We ran revPBE+D3 on BiF3 (#194) and found that its theoretical band gap is 5.0 eV.

When ordered Hf0.5Ti0.5Cl4 (#3) is calculated with HSE06, the theoretical band gap is 3.7 eV.

When ordered W0.25Mo0.75 (#71) is calculated with PBE, the theoretical band gap is 0.0 eV.

We ran PBEsol on a sheet of TaS2 (+1% biaxial strain in its plane) and found that its theoretical band gap is 0.0 eV.

When IrTaS4 (#31) (+0.8% biaxial strain in the (001) plane) is calculated with HSE06@PBE (remark: doubtful: the step to a band edge, which was taken from another method's bands, may not hold here), the theoretical band gap is 1.1 eV.

We ran PBEsol on MoSiC2 (#186) (at 5 GPa) and found that its theoretical band gap is 0.0 eV.

We ran rev-vdW-DF2 on ordered Sn1.5Ge1.5N4 (#146) and found that its theoretical band gap is 0.5 eV.

We ran PBE on NiPtSi4 (#166) (on the lattice of CoNiSi4) and found that its theoretical band gap is 0.0 eV.